Computed values

compound	symmetry	system	expt.	functional	remark	result
Ge3N4 (trigermanium tetranitride)	#220	neutral missing germanium atom, 28-atom cell	-	optB86b-vdW	-	theoretical widest gap near the Fermi level 0.748 eV; theoretical gap between filled and empty levels 0.040 eV
zincblende zinc monoselenide	-	neutral zinc self-interstitial, 32-atom cell	undoped ZnSe (F-43m): band gap 2.58 eV (298 K)	PBE0@PBE	-	theoretical widest gap near the Fermi level 1.360 eV; theoretical gap between filled and empty levels 1.106 eV
Ga2CuAgSe4	#82	neutral missing silver atom, 32-atom cell	-	GGA-PBEsol	-	theoretical widest gap near the Fermi level 0.315 eV; theoretical gap between filled and empty levels 0.000 eV
Ta2LiKO6	#146	-	-	GGA-PBE	-	theoretical widest gap near the Fermi level 2.896 eV; theoretical gap between filled and empty levels 2.896 eV
SrAg4CdO4	C2	neutral Ag vacancy (site 2 of 2), 30-atom cell	-	RPBE	-	theoretical widest gap near the Fermi level 0.720 eV; theoretical gap between filled and empty levels 0.000 eV
SnTiS4	#164	-	-	PBE0	-	theoretical widest gap near the Fermi level 1.734 eV; theoretical gap between filled and empty levels 1.734 eV
B1 lead monotelluride	-	neutral lithium at an interstitial site, 32-atom cell	undoped PbTe (NaCl type, Fm-3m): band gap 0.29 eV (at L)	GGA-PBE	-	theoretical widest gap near the Fermi level 0.567 eV; theoretical gap between filled and empty levels 0.000 eV
15R-carborundum	-	neutral silicon on the carbon site (site 2 of 5), 40-atom cell	undoped SiC (15R, R3m): band gap 3.02 eV	HSE06@PBE	doubtful	theoretical widest gap near the Fermi level 1.138 eV
B2 caesium bromide	-	tellurium on the bromine site, 1 in 16	undoped CsBr (Pm-3m): band gap 7.3 eV	GGA-PBEsol	-	theoretical widest gap near the Fermi level 3.282 eV; theoretical gap between filled and empty levels 0.000 eV
rocksalt gallium mononitride	#225	neutral oxygen at an interstitial site, 32-atom cell	undoped GaN (wurtzite, P63mc): band gap 3.39 eV (298 K)	GGA-PBE	-	theoretical widest gap near the Fermi level 0.656 eV; theoretical gap between filled and empty levels 0.656 eV
ordered W0.5Mo0.5S2	-	nanosheet, under +2% of biaxial strain in its plane	-	HSE	-	theoretical widest gap near the Fermi level 1.829 eV; theoretical gap between filled and empty levels 1.829 eV
MgCdSSe	#25	-	-	GGA-PBEsol	-	theoretical widest gap near the Fermi level 1.582 eV; theoretical gap between filled and empty levels 1.582 eV